Computed values

| compound | space group | system | functional | E(0/-1) - E_VBM [eV] | E_CBM - E(0/-1) [eV] |
|---|---|---|---|---|---|
| InPS4 | I-4 | Mg_In defect | r²SCAN with HSE06 band edges | 0.73 | 2.77 |